[HSE06-D3(BJ)//r²SCAN+rVV10 with a CCSD(T) cluster correction] amorphous SiO₂ with a free OH density of 1.4 nm⁻², etch step (*O)2SiF2 + H2O(g) → (*O)SiF2(OH) + *OH (H2O breaking the Si-O back bond; once the site has reacted with 1 HF), fourfold-coordinated Si, initially 1.58/1.58 Å from its F neighbors and 1.59/1.60 Å from its O neighbors, 1.60 Å bond dissociates, 1.45 nm² simulation cell (remark: r2SCAN+rVV10 missed its lab check on barriers; one patch of a glass that a learned potential made; one site of one small amorphous model; the surface is metastable, as it has a lower form): activation energy from the adsorbed state = 1.20 eV, barrier height relative to the separated reactants = 0.85 eV, reverse barrier = 0.88 eV, overall reaction barrier, taken as the greatest climb from any state to one after it = 1.20 eV